Simulation summary

When NO adsorbed on the MeCp-precovered Ru(0001) surface (1.9 MeCp/nm²) (1.59 nm² cell) is calculated with rev-vdW-DF2 (remark: this method missed its lab check on clean surfaces; the clean surface's cell may differ in width), the weakening of adsorption relative to the clean surface (positive if weaker) is -0.16 eV.

When H2 adsorbed on Mo(110) precovered with 1.7 PhMe per nm² (1.75 nm² cell) is calculated with r2SCAN+rVV10//rev-vdW-DF2 (remark: the same calculation in rev-vdW-DF2 missed its lab check on clean surfaces; it may split as it lands; the search may have missed a lower arrangement of the layer; the clean surface's cell may differ in width), the weakening of adsorption relative to the clean surface (positive if weaker) is 0.06 eV.

When CHOH adsorbed on Rh(211) precovered with 2.8 CH2CHCH2 per nm² (1.07 nm² cell) is calculated with optB88-vdW//rev-vdW-DF2 (remark: the same calculation in rev-vdW-DF2 missed its lab check on clean surfaces; an adsorbed state may be short-lived), the weakening of adsorption relative to the clean surface (positive if weaker) is 0.40 eV.